DFT results

## Ir_6 on NH-terminated TiN(111), NH filling every site of the next N layer
r2SCAN+rVV10 results
remark: an idealized termination; this method missed its lab check; reactions weren't searched for, so a lower one may exist
energy of a surface-bond-breaking form relative to the ground-state intact form: -2.74 eV

## 4H-SiC(0001), with one OH on each top Si atom, ordered monolayer of the aminosilane C10H16F9NSi (O-H* + R-SiMe2(NMe2) → O-SiMe2R* + HNMe2, R = 1H,1H,2H,2H-perfluorohexyl), packing density 2.04 molecules/nm², 1 per supercell
rev-vdW-DF2 results
remark: on the hexagonally stacked one of this polytype's two terraces
number of gauche dihedrals in the tail chains: 0 per cell
average number of bonds to the surface: 1 per molecule
adsorbate–surface Si–O bond length: 1.68 Å

## SiH3CH3* → SiH2CH3* + H* on Si-terminated NiSi2(111) with 15.6 Si/nm² preadsorbed, 1.15 nm² surface supercell
harmonic transition-state theory on RPBE//rev-vdW-DF2 results
log10 of the reaction probability per incident gas molecule at 300 °C: -12.7

## a-Si3N4 surface at coverages of 4.3 nm⁻² for NH2 and 4.3 nm⁻² for NH, N atom (in a molecule with no bond to the surface; bonded to H and 2 Si) of intact adsorbed SiMe3(NHSiMe3), adsorbed at a surface density of 0.86 × 10¹⁴ per cm²
PBEsol ΔSCF on r2SCAN+rVV10 geometries results
remark: its lab check passed, but had no case like this; one small patch, and a learned potential made the glass; the surface is metastable, as it has a lower form
N 1s core-level binding energy (CLBE, from the surface's pre-adsorption vacuum level, aligned to one measured peak): 401.50 eV
EB(N 1s) − EB(substrate N 1s): 0.34 eV